Simulation summary

PBEsol+SOC gives β-ErH2 (space group Fm-3m) (-1% biaxial strain in the (110) plane) a magnetization M of 0.79 μ_B/atom.

PBEsol predicts that In2TaNbO8 (space group P2) has a harmonic mean of the directional hole effective masses of 1.974 mₑ, a Voigt–Reuss–Hill shear modulus of 67.69 GPa, a Hill-averaged Young's modulus of 180.1 GPa, an ω_max(Γ) of the simulation cell of 796.1 cm-1, a mixing energy relative to InTaO₄ and InNbO₄ in the P2/c structure of -0.053 meV/atom and an isotropic Poisson ratio (VRH) of 0.331.